Q: What does r²SCAN+rVV10 give for tricarbonyl(trimethylenemethane)ruthenium adsorbed on a full inhibitor layer of methanesulfonic acid (bound by MeSO3H + OH* → CH3SO3* + H2O; 0.7 per nm²) on methylated amorphous SiO2 (a model of SiOCH), with 2.8 Si-CH3 and 1.4 OH per nm² (1.45 nm² cell) (remark: not checked against measurements; one patch of a glass that a learned potential made; the slab may have a lower form)?
A: The molecular E_ads, negative for exothermic adsorption is -0.48 eV.

Q: What does HSE06 on r²SCAN geometries give for an O atom (bonded to 4 In; 3.04 Å from the defect) at an O vacancy holding two H (charge +2; as one H on metal and a hydroxyl; the missing O was bonded to 3 In; nearest metals In at 1.8 Å, In at 2.2 Å, In at 2.3 Å, In at 3.7 Å and In at 3.7 Å) in a-InGaO (In:Ga = 3:1) (remark: such values missed their lab check; a learned potential made the glass)?
A: The nuclear quadrupole coupling constant C_Q of ¹⁷O is 0.27 MHz.

Q: What does LC-ωPBE-D3(BJ)/SMD//B3LYP-D4 with no outer waters give for the solution-phase equilibrium C5H10NO2S⁻ + [Co(H2O)6]²⁺ ⇌ [Co(C5H10NO2S)(H2O)3]⁺ + 3 H2O (solvent: water) (ligand, in any protonation state: L-methioninate) (remark: the same calculation in ωB97M-V/SMD missed its lab check; the method's mean absolute error on like measurements is 8.8 log units)?
A: The log₁₀ K_bind (25 °C) is 19.6.

Task: estimate the r²SCAN+rVV10 result for wurtzite GaN co-doped with Ca (16.7% of cation sites) and Si (16.7% of cation sites) ((0001) film at -2% biaxial strain, one quasi-random Ga32Ca8Si8N48 cell) (remark: not checked against measurements; functionals disagree widely).
Answer: electromechanical coupling coefficient k_t² 0.4 %